Calculated properties

We ran Boltzmann equation in the hybrid HSE06 on ScAlCO (space group R-3m) (temperature: 300, grain: 20) and found that its average κ_L at 300 K (HSE06, BTE) is 19.74 W m-1 K-1, its lowest principal lattice thermal conductivity (LTC) at 300 K from an HSE06 phonon BTE calculation is 17.68 W m-1 K-1, its κ_L anisotropy (max/min) at 300 K from the HSE06 phonon BTE is 1.17, its average phonon linewidth-to-frequency ratio at 300 K from the Boltzmann transport equation with HSE06 is 1.24 %, its wave-like tunneling fraction of κ_L at 300 K from the Boltzmann transport equation with HSE06 is 1.42 % and its average lattice thermal conductivity at 300 K for a grain size of 20 nm (HSE06) is 7.01 W m-1 K-1.

When SrSb (space group P-62m) (temperature: 300) is calculated with Boltzmann equation in the hybrid HSE06 (remark: k-mesh untested), the average κ_L at 300 K (HSE06, BTE) is 2.60 W m-1 K-1, the lowest principal lattice thermal conductivity (LTC) at 300 K from an HSE06 phonon BTE calculation is 2.57 W m-1 K-1 and the κ_L anisotropy (max/min) at 300 K from the HSE06 phonon BTE is 1.04.

When AgCuCdSiSe₄ (space group I-4) (temperature: 300) is calculated with Boltzmann equation in the hybrid HSE06, the average κ_L at 300 K (HSE06, BTE) is 1.53 W m-1 K-1, the lowest principal lattice thermal conductivity (LTC) at 300 K from an HSE06 phonon BTE calculation is 1.32 W m-1 K-1, the κ_L anisotropy (max/min) at 300 K from the HSE06 phonon BTE is 1.24, the average phonon linewidth-to-frequency ratio at 300 K from the Boltzmann transport equation with HSE06 is 4.05 % and the wave-like tunneling fraction of κ_L at 300 K from the Boltzmann transport equation with HSE06 is 7.06 %.

We ran Boltzmann equation in the hybrid HSE06 on LaCrPO₆ (space group Cc) (temperature: 300) (remark: without scattering by spins) and found that its average κ_L at 300 K (HSE06, BTE) is 3.83 W m-1 K-1, its lowest principal lattice thermal conductivity (LTC) at 300 K from an HSE06 phonon BTE calculation is 3.03 W m-1 K-1 and its κ_L anisotropy (max/min) at 300 K from the HSE06 phonon BTE is 1.45.

When CaCdSeS (space group P3m1) (temperature: 300) is calculated with Boltzmann equation in the hybrid HSE06, the average κ_L at 300 K (HSE06, BTE) is 3.48 W m-1 K-1, the lowest principal lattice thermal conductivity (LTC) at 300 K from an HSE06 phonon BTE calculation is 2.06 W m-1 K-1, the κ_L anisotropy (max/min) at 300 K from the HSE06 phonon BTE is 2.04, the average phonon linewidth-to-frequency ratio at 300 K from the Boltzmann transport equation with HSE06 is 3.21 % and the wave-like tunneling fraction of κ_L at 300 K from the Boltzmann transport equation with HSE06 is 2.85 %.

When Au₂SnF₈ (space group P-1) (temperature: 300) is calculated with Boltzmann equation in the hybrid HSE06+D3, the average κ_L at 300 K (HSE06, BTE) is 1.41 W m-1 K-1, the lowest principal lattice thermal conductivity (LTC) at 300 K from an HSE06 phonon BTE calculation is 0.61 W m-1 K-1, the κ_L anisotropy (max/min) at 300 K from the HSE06 phonon BTE is 3.15, the average phonon linewidth-to-frequency ratio at 300 K from the Boltzmann transport equation with HSE06 is 3.69 % and the wave-like tunneling fraction of κ_L at 300 K from the Boltzmann transport equation with HSE06 is 14.31 %.

We ran Boltzmann equation in the hybrid HSE06 on Cu₂MgSiSeS₃ (space group Pmn2₁) (temperature: 300) and found that its average κ_L at 300 K (HSE06, BTE) is 3.50 W m-1 K-1, its lowest principal lattice thermal conductivity (LTC) at 300 K from an HSE06 phonon BTE calculation is 2.84 W m-1 K-1, its κ_L anisotropy (max/min) at 300 K from the HSE06 phonon BTE is 1.42, its HSE06 average phonon linewidth-to-frequency ratio at 300 K is 3.0 % and its wave-like tunneling fraction of κ_L at 300 K from the Boltzmann transport equation with HSE06 is 4.47 %.

We ran Boltzmann equation in the hybrid HSE06 on Hg₃BeTe₄ (space group P-43m) (temperature: 300) and found that its average κ_L at 300 K (HSE06, BTE) is 1.45 W m-1 K-1, its lowest principal lattice thermal conductivity (LTC) at 300 K from an HSE06 phonon BTE calculation is 1.45 W m-1 K-1, its κ_L anisotropy (max/min) at 300 K from the HSE06 phonon BTE is 1.00, its average phonon linewidth-to-frequency ratio at 300 K from the Boltzmann transport equation with HSE06 is 4.04 % and its wave-like tunneling fraction of κ_L at 300 K from the Boltzmann transport equation with HSE06 is 6.46 %.

We ran Boltzmann equation in the hybrid HSE06 on BiAsO₄ (space group I4₁/a) (temperature: 300) and found that its average κ_L at 300 K (HSE06, BTE) is 2.02 W m-1 K-1, its lowest principal lattice thermal conductivity (LTC) at 300 K from an HSE06 phonon BTE calculation is 1.47 W m-1 K-1, its κ_L anisotropy (max/min) at 300 K from the HSE06 phonon BTE is 1.55, its average phonon linewidth-to-frequency ratio at 300 K from the Boltzmann transport equation with HSE06 is 3.60 % and its wave-like tunneling fraction of κ_L at 300 K from the Boltzmann transport equation with HSE06 is 18.55 %.

When BeAl2SiN4 (space group I-42m) (temperature: 300) is calculated with Boltzmann equation in the hybrid HSE06, the average κ_L at 300 K (HSE06, BTE) is 114.08 W m-1 K-1, the lowest principal lattice thermal conductivity (LTC) at 300 K from an HSE06 phonon BTE calculation is 107.74 W m-1 K-1, the κ_L anisotropy (max/min) at 300 K from the HSE06 phonon BTE is 1.18, the average phonon linewidth-to-frequency ratio at 300 K from the Boltzmann transport equation with HSE06 is 0.24 % and the wave-like tunneling fraction of κ_L at 300 K from the Boltzmann transport equation with HSE06 is 0.24 %.

We ran Boltzmann equation in the hybrid HSE06 on CdInSbTe (space group R3m) (temperature: 300) and found that its average κ_L at 300 K (HSE06, BTE) is 6.54 W m-1 K-1, its lowest principal lattice thermal conductivity (LTC) at 300 K from an HSE06 phonon BTE calculation is 6.19 W m-1 K-1, its κ_L anisotropy (max/min) at 300 K from the HSE06 phonon BTE is 1.09, its average phonon linewidth-to-frequency ratio at 300 K from the Boltzmann transport equation with HSE06 is 1.38 % and its wave-like tunneling fraction of κ_L at 300 K from the Boltzmann transport equation with HSE06 is 0.77 %.

Experiment gives GdVO4 (I41/amd) a thermal conductivity of 11.37 W/(m K) (zircon type, along c). We ran Boltzmann equation in the hybrid HSE06 on GdVO₄ (space group I4₁/amd) (temperature: 300, grain: 20) (remark: without scattering by spins) and found that its average κ_L at 300 K (HSE06, BTE) is 7.70 W m-1 K-1, its lowest principal lattice thermal conductivity (LTC) at 300 K from an HSE06 phonon BTE calculation is 7.10 W m-1 K-1, its κ_L anisotropy (max/min) at 300 K from the HSE06 phonon BTE is 1.25 and its average lattice thermal conductivity at 300 K for a grain size of 20 nm (BTE, HSE06) is 3.32 W m-1 K-1.

When CuMg2AlS4 (space group I-42m) (temperature: 300) is calculated with Boltzmann equation in the hybrid HSE06, the average κ_L at 300 K (HSE06, BTE) is 5.23 W m-1 K-1, the lowest principal lattice thermal conductivity (LTC) at 300 K from an HSE06 phonon BTE calculation is 5.06 W m-1 K-1, the κ_L anisotropy (max/min) at 300 K from the HSE06 phonon BTE is 1.10, the average phonon linewidth-to-frequency ratio at 300 K from the Boltzmann transport equation with HSE06 is 2.62 % and the wave-like tunneling fraction of κ_L at 300 K from the Boltzmann transport equation with HSE06 is 3.65 %.

We ran Boltzmann equation in the hybrid HSE06 on BaNi₂(AsO₄)₂ (space group R-3) (temperature: 300) (remark: without scattering by spins) and found that its average κ_L at 300 K (HSE06, BTE) is 2.25 W m-1 K-1, its lowest principal lattice thermal conductivity (LTC) at 300 K from an HSE06 phonon BTE calculation is 1.21 W m-1 K-1 and its κ_L anisotropy (max/min) at 300 K from the HSE06 phonon BTE is 2.29.

When Ca2ZnN2 (space group I4/mmm) (temperature: 300) is calculated with Boltzmann equation in the hybrid HSE06, the average κ_L at 300 K (HSE06, BTE) is 11.49 W m-1 K-1, the lowest principal lattice thermal conductivity (LTC) at 300 K from an HSE06 phonon BTE calculation is 10.32 W m-1 K-1, the κ_L anisotropy (max/min) at 300 K from the HSE06 phonon BTE is 1.34, the average phonon linewidth-to-frequency ratio at 300 K from the Boltzmann transport equation with HSE06 is 1.55 % and the wave-like tunneling fraction of κ_L at 300 K from the Boltzmann transport equation with HSE06 is 1.86 %.

When SrCu₂O₃ (space group Cmmm) (temperature: 300) is calculated with Boltzmann equation in the hybrid HSE06 (remark: without scattering by spins), the average κ_L at 300 K (HSE06, BTE) is 7.82 W m-1 K-1, the lowest principal lattice thermal conductivity (LTC) at 300 K from an HSE06 phonon BTE calculation is 4.27 W m-1 K-1 and the κ_L anisotropy (max/min) at 300 K from the HSE06 phonon BTE is 2.56.

When CuHg₂AlS₄ (space group I-4) (temperature: 300) is calculated with Boltzmann equation in the hybrid HSE06, the average κ_L at 300 K (HSE06, BTE) is 1.31 W m-1 K-1, the lowest principal lattice thermal conductivity (LTC) at 300 K from an HSE06 phonon BTE calculation is 1.29 W m-1 K-1, the κ_L anisotropy (max/min) at 300 K from the HSE06 phonon BTE is 1.02, the average phonon linewidth-to-frequency ratio at 300 K from the Boltzmann transport equation with HSE06 is 4.54 % and the wave-like tunneling fraction of κ_L at 300 K from the Boltzmann transport equation with HSE06 is 8.83 %.

When Ca₂Ge₃O₈ (space group C2/m) (temperature: 300) is calculated with Boltzmann equation in the hybrid HSE06, the average κ_L at 300 K (HSE06, BTE) is 7.52 W m-1 K-1, the lowest principal lattice thermal conductivity (LTC) at 300 K from an HSE06 phonon BTE calculation is 6.19 W m-1 K-1, the κ_L anisotropy (max/min) at 300 K from the HSE06 phonon BTE is 1.59, the average phonon linewidth-to-frequency ratio at 300 K from the Boltzmann transport equation with HSE06 is 2.52 % and the wave-like tunneling fraction of κ_L at 300 K from the Boltzmann transport equation with HSE06 is 6.51 %.

We ran Boltzmann equation in the hybrid HSE06+D3 on ScSbS₃ (space group P2₁/m) (temperature: 300) and found that its average κ_L at 300 K (HSE06, BTE) is 5.98 W m-1 K-1, its lowest principal lattice thermal conductivity (LTC) at 300 K from an HSE06 phonon BTE calculation is 1.85 W m-1 K-1, its κ_L anisotropy (max/min) at 300 K from the HSE06 phonon BTE is 5.44, its average phonon linewidth-to-frequency ratio at 300 K from the Boltzmann transport equation with HSE06 is 1.42 % and its wave-like tunneling fraction of κ_L at 300 K from the Boltzmann transport equation with HSE06 is 3.31 %.

When AgCu2SbS4 (space group I-42m) (temperature: 300) is calculated with Boltzmann equation in the hybrid HSE06, the average κ_L at 300 K (HSE06, BTE) is 1.78 W m-1 K-1, the lowest principal lattice thermal conductivity (LTC) at 300 K from an HSE06 phonon BTE calculation is 1.69 W m-1 K-1, the κ_L anisotropy (max/min) at 300 K from the HSE06 phonon BTE is 1.07, the average phonon linewidth-to-frequency ratio at 300 K from the Boltzmann transport equation with HSE06 is 4.06 % and the wave-like tunneling fraction of κ_L at 300 K from the Boltzmann transport equation with HSE06 is 6.77 %.

We ran Boltzmann equation in the hybrid HSE06 on α-Zn₂V₂O₇ (space group C2/c) (temperature: 300) and found that its average κ_L at 300 K (HSE06, BTE) is 2.84 W m-1 K-1, its lowest principal lattice thermal conductivity (LTC) at 300 K from an HSE06 phonon BTE calculation is 2.41 W m-1 K-1, its κ_L anisotropy (max/min) at 300 K from the HSE06 phonon BTE is 1.37, its average phonon linewidth-to-frequency ratio at 300 K from the Boltzmann transport equation with HSE06 is 3.77 % and its wave-like tunneling fraction of κ_L at 300 K from the Boltzmann transport equation with HSE06 is 19.11 %.

We ran Boltzmann equation in the hybrid HSE06 on BaNi₂F₆ (space group Pnma) (temperature: 300, grain: 50) (remark: without scattering by spins) and found that its average κ_L at 300 K (HSE06, BTE) is 2.48 W m-1 K-1, its lowest principal lattice thermal conductivity (LTC) at 300 K from an HSE06 phonon BTE calculation is 2.20 W m-1 K-1, its κ_L anisotropy (max/min) at 300 K from the HSE06 phonon BTE is 1.30 and its average lattice thermal conductivity at 300 K for a grain size of 50 nm (HSE06) is 1.7 W m-1 K-1.

When CaCu3O4 (space group Pm-3n) (temperature: 300) is calculated with Boltzmann equation in the hybrid HSE06 (remark: without scattering by spins), the average κ_L at 300 K (HSE06, BTE) is 17.52 W m-1 K-1, the lowest principal lattice thermal conductivity (LTC) at 300 K from an HSE06 phonon BTE calculation is 17.52 W m-1 K-1 and the κ_L anisotropy (max/min) at 300 K from the HSE06 phonon BTE is 1.00.

When Mg3CdTe4 (space group P-43m) (temperature: 300) is calculated with Boltzmann equation in the hybrid HSE06, the average κ_L at 300 K (HSE06, BTE) is 7.74 W m-1 K-1, the lowest principal lattice thermal conductivity (LTC) at 300 K from an HSE06 phonon BTE calculation is 7.74 W m-1 K-1, the κ_L anisotropy (max/min) at 300 K from the HSE06 phonon BTE is 1.00, the average phonon linewidth-to-frequency ratio at 300 K from the Boltzmann transport equation with HSE06 is 0.97 % and the wave-like tunneling fraction of κ_L at 300 K from the Boltzmann transport equation with HSE06 is 1.22 %.

We ran Boltzmann equation in the hybrid HSE06 on HfNF (space group P21/c) (temperature: 300) and found that its average κ_L at 300 K (HSE06, BTE) is 4.70 W m-1 K-1, its lowest principal lattice thermal conductivity (LTC) at 300 K from an HSE06 phonon BTE calculation is 2.55 W m-1 K-1, its κ_L anisotropy (max/min) at 300 K from the HSE06 phonon BTE is 2.53, its average phonon linewidth-to-frequency ratio at 300 K from the Boltzmann transport equation with HSE06 is 3.42 % and its wave-like tunneling fraction of κ_L at 300 K from the Boltzmann transport equation with HSE06 is 10.32 %.

When SrAs2O6 (space group P-31m) (temperature: 300) is calculated with Boltzmann equation in the hybrid HSE06, the average κ_L at 300 K (HSE06, BTE) is 13.86 W m-1 K-1, the lowest principal lattice thermal conductivity (LTC) at 300 K from an HSE06 phonon BTE calculation is 6.68 W m-1 K-1, the κ_L anisotropy (max/min) at 300 K from the HSE06 phonon BTE is 2.61, the average phonon linewidth-to-frequency ratio at 300 K from the Boltzmann transport equation with HSE06 is 0.90 % and the wave-like tunneling fraction of κ_L at 300 K from the Boltzmann transport equation with HSE06 is 1.76 %.

When AgZn₃InS₅ (space group P1) (temperature: 300) is calculated with Boltzmann equation in the hybrid HSE06, the average κ_L at 300 K (HSE06, BTE) is 4.67 W m-1 K-1, the lowest principal lattice thermal conductivity (LTC) at 300 K from an HSE06 phonon BTE calculation is 4.27 W m-1 K-1, the κ_L anisotropy (max/min) at 300 K from the HSE06 phonon BTE is 1.23, the average phonon linewidth-to-frequency ratio at 300 K from the Boltzmann transport equation with HSE06 is 1.85 % and the wave-like tunneling fraction of κ_L at 300 K from the Boltzmann transport equation with HSE06 is 3.33 %.

We ran Boltzmann equation in the hybrid HSE06 on HfPS (space group Immm) (temperature: 300) (remark: without scattering by electrons; metallic, and in good metals electrons carry most of the heat; the lattice part leaves out scattering by electrons, so may be too high) and found that its average κ_L at 300 K (HSE06, BTE) is 18.73 W m-1 K-1, its lowest principal lattice thermal conductivity (LTC) at 300 K from an HSE06 phonon BTE calculation is 13.49 W m-1 K-1 and its κ_L anisotropy (max/min) at 300 K from the HSE06 phonon BTE is 1.59.

Experimentally, MgAl2O4 (Fd-3m) has a thermal conductivity of 14.6 W/(m K) (spinel, 300 K). We ran Boltzmann equation in the hybrid HSE06 on MgAl2O4 spinel (space group Fd-3m) (temperature: 300) and found that its average κ_L at 300 K (HSE06, BTE) is 36.05 W m-1 K-1, its lowest principal lattice thermal conductivity (LTC) at 300 K from an HSE06 phonon BTE calculation is 36.05 W m-1 K-1, its κ_L anisotropy (max/min) at 300 K from the HSE06 phonon BTE is 1.00, its average phonon linewidth-to-frequency ratio at 300 K from the Boltzmann transport equation with HSE06 is 0.79 % and its wave-like tunneling fraction of κ_L at 300 K from the Boltzmann transport equation with HSE06 is 3.47 %.

We ran Boltzmann equation in the hybrid HSE06 on Ba₃As₂P (space group P-62m) (temperature: 300) and found that its average κ_L at 300 K (HSE06, BTE) is 2.39 W m-1 K-1, its lowest principal lattice thermal conductivity (LTC) at 300 K from an HSE06 phonon BTE calculation is 2.36 W m-1 K-1, its κ_L anisotropy (max/min) at 300 K from the HSE06 phonon BTE is 1.02, its average phonon linewidth-to-frequency ratio at 300 K from the Boltzmann transport equation with HSE06 is 2.01 % and its wave-like tunneling fraction of κ_L at 300 K from the Boltzmann transport equation with HSE06 is 4.69 %.

We ran Boltzmann equation in the hybrid HSE06 on calcite-type VBO₃ (temperature: 300) (remark: without scattering by spins) and found that its average κ_L at 300 K (HSE06, BTE) is 33.75 W m-1 K-1, its lowest principal lattice thermal conductivity (LTC) at 300 K from an HSE06 phonon BTE calculation is 32.20 W m-1 K-1 and its κ_L anisotropy (max/min) at 300 K from the HSE06 phonon BTE is 1.07.

Measurements on CdGeP2 (I-42d) find a thermal conductivity of 11 W/(m K) (298 K). We ran Boltzmann equation in the hybrid HSE06 on chalcopyrite CdGeP2 (space group I-42d) (temperature: 300) and found that its average κ_L at 300 K (HSE06, BTE) is 15.52 W m-1 K-1, its lowest principal lattice thermal conductivity (LTC) at 300 K from an HSE06 phonon BTE calculation is 15.50 W m-1 K-1, its κ_L anisotropy (max/min) at 300 K from the HSE06 phonon BTE is 1.00, its average phonon linewidth-to-frequency ratio at 300 K from the Boltzmann transport equation with HSE06 is 0.70 % and its wave-like tunneling fraction of κ_L at 300 K from the Boltzmann transport equation with HSE06 is 1.00 %.